First-principles data

Task: estimate the r2SCAN result for ScPt (Pnma).
Answer: ρ_calc 10.77 g/cm³, energy relative to competing phases 14 meV/atom, cohesive energy (E_coh) 6.16 eV per atom and DOS at the Fermi level 0.56 per eV per atom